{"compound": "W3BC3", "space_group": "Imm2", "method": "PET-OMat-S (machine-learned potential)", "formation energy [eV/atom]": 0.79}